First-principles data

Task: estimate the r²SCAN, of the electrons alone, at long wavelengths result for SbAsO4 (space group P2_1/m).
Answer: birefringence Δn 0.254 and refractive index n 1.979

Task: estimate the GGA-PBEsol result for LiHf2VN4 (space group I-4m2).
Answer: maximum local magnetic moment 0.78 Bohr magnetons, magnetisation μ0M 0.00 T and magnitude of the spin polarization at the Fermi level 0.0 %

Task: estimate the r²SCAN, from the optical spectrum result for BaCaNb2O6 (space group Imm2).
Answer: plasma frequency of the conduction electrons 4.45 eV

Q: What does PBEsol with the coupling to phonons give for rock-salt indium phosphide?
A: The Sommerfeld coefficient is 4.79 mJ/(mol K²).

Task: estimate the r²SCAN result for La2B3N3 (space group Imm2).
Answer: atomic volume 13.1 Å3/atom

Q: What does r²SCAN give for Cs2Cu2SnS4 (space group Ibam)?
A: The magnetic moment per atom is 0.00 μB per atom.

Task: estimate the r²SCAN+rVV10 result for BaMgTe2 (space group Pmc21).
Answer: atomic volume 42.4 Å3/atom

Q: What does PBEsol, Reuss's bound at 300 K give for Cu6P2S (space group P-3m1)?
A: The PBEsol Reuss bulk modulus KR at 300 K is 116.1 GPa.

Task: estimate the r²SCAN+rVV10 result for Hg2BOF3 (space group Cm).
Answer: E_form -2.00 eV per atom

Q: What does r²SCAN give for YTh2C (space group P-3m1) (no spin)?
A: The mass density is 8.59 g/cc, the energy of cohesion is 6.06 eV per atom and the DOS at EF is 1.425 per eV per atom.

Task: estimate the PBEsol, quasi-harmonic to first order result for LaRuB4 (space group Cmmm).
Answer: average linear thermal expansion coefficient at 300 K (PBEsol) 6.0 10⁻⁶/K, average linear thermal expansion coefficient from 300 to 1000 K calculated with PBEsol 7.6 10⁻⁶/K, PBEsol Grüneisen parameter γ at 300 K 1.42 and αV BT (300 K, PBEsol) 3.74 MPa/K

Task: estimate the r²SCAN result for ZrBeC (space group P-6m2).
Answer: electron-phonon resistivity at 300 K 9.3 micro-ohm cm

Q: What does r²SCAN give for HfZrPdH2 (space group I4mm)?
A: The mass density is 9.91 g/cc, the formation energy with respect to competing phases is 78 meV/atom and the DOS at EF is 0.63 per eV per atom.

Q: What does GGA-PBEsol give for vanadium dioxyfluoride (space group Cc)?
A: The magnetic moment per atom is 0.00 μB per atom.

Task: estimate the Boltzmann equation in PET-MAD, on a structure that the potential relaxed and DFT didn't result for lithium magnesium germanate (space group Pmn2_1) (temperature: 300).
Answer: mean lattice thermal conductivity κL at 300 K (BTE, machine learning potential) 17.96 W/mK, phonon thermal conductivity in the direction of highest conductivity at 300 K from Boltzmann transport calculations with an ML potential 22.88 W/mK, MLIP-BTE phonon thermal conductivity at 300 K, minimised over all directions 11.32 W/mK, ratio of κL along the most conductive direction to that along the least conductive at 300 K (Boltzmann transport, ML interatomic potential) 2.02, average isotopically pure lattice thermal conductivity at 300 K (BTE, machine-learning potential) 18.84 W/mK and average phonon broadening relative to mode frequency at 300 K from the BTE with a machine-learning force field 0.9 %

Q: What does r²SCAN give for Na3AgIn2 (space group Fd-3m)?
A: The E_form is -0.20 eV per atom.

Q: What does r²SCAN give for CaAg3O4 (space group Pm-3n)?
A: The minimum over directions of the r2SCAN phonon-limited resistivity ρ at 300 K is 57.79 micro-ohm cm.

Q: What does r²SCAN+rVV10 give for lithium molybdate (space group Pmn2_1)?
A: The shear modulus of elasticity is 15.8 GPa and the Young's modulus is 40.8 GPa.

Task: estimate the r²SCAN result for KNbWO6 (space group Pnma) (remark: without LO-TO splitting).
Answer: top zone-centre optical mode 975 cm^-1

Q: What does r²SCAN+rVV10 give for Li2ZnSiTe4 (space group I-42m)?
A: The mass density is 4.52 g/cc, the formation energy with respect to competing phases is 29 meV/atom and the energy of cohesion is 3.06 eV per atom.

Task: estimate the r²SCAN result for zinc rhodium oxide spinel.
Answer: mass density 7.20 g/cc, formation energy with respect to competing phases -37 meV/atom and energy of cohesion 4.53 eV per atom

Task: estimate the PET-OMAD, anharmonic (SCPH) (on a structure that the potential relaxed and DFT didn't) result for LiCd4P3 (space group R3m) (temperature: 300).
Answer: static frequency of the softest supercell mode at 300 K from SCPH with an MLIP 16 cm^-1, lowest static phonon frequency among unit-cell-doubling modes at 300 K from SCPH using a machine-learning interatomic potential 16 cm^-1, static ω(Γ) of the lowest optical mode, if IR-active, at T = 300 K (SCPH, MLIP) 36 cm^-1, σ^A(300 K) from SCPH using an ML potential 0.35, vibrational contribution to the free energy at 300 K by SCPH with a machine-learned force field (MLFF) -36.8 meV/atom and dynamical stabilization temperature (SCPH, machine-learned potential) 0.0 K

Q: What does r²SCAN give for CsKAs3 (space group Fmmm)?
A: The mass density is 3.62 g/cc, the formation energy with respect to competing phases is 6 meV/atom and the energy of cohesion is 2.59 eV per atom.

Task: estimate the r²SCAN+rVV10 result for Y3Se4 (space group Pm-3m).
Answer: smallest principal value of the plasma frequency tensor 3.73 eV, largest principal value of the plasma frequency tensor 3.73 eV, r.m.s. velocity on the Fermi surface 8.11 10⁵ m/s, ρλ product 28.8 10⁻¹⁶ Ω m², minimum ρλ over the transport axes 28.8 10⁻¹⁶ Ω m² and ρ0λ along the worst transport axis 28.8 10⁻¹⁶ Ω m²